Simulation summary

crystal	symmetry	case	theory	remark	result
ScAl3N4	Pm-3m	Si substituting for N (next to 6 Al), 1 in 16	HSE	doubtful	calculated largest E_g near the Fermi energy 1.015 eV
monoclinic Li₄SiGeO₆	Cm	-	GGA-PBEsol	-	cell volume per atom 10.2 A^3/atom